Computed values

[r2SCAN] Mg impurity at a Σ19 [1-10](331) symmetric tilt GB in fcc Al, one solute atom per 0.87 nm² (remark: not checked against measurements): free-surface segregation energy from a substitutional site in bulk Al (negative if bound) (solute at its most stable site on either fracture surface) = -0.52 eV